We ran DFT (r2SCAN) on Fe5RhPt4 [Pmmm] and found that its states at the Fermi level is 0.43 per eV per atom.
We ran DFT (r2SCAN) on monoclinic YAu8Zn2 [C2/m, no. 12] and found that its states at the Fermi level is 0.21 per eV per atom.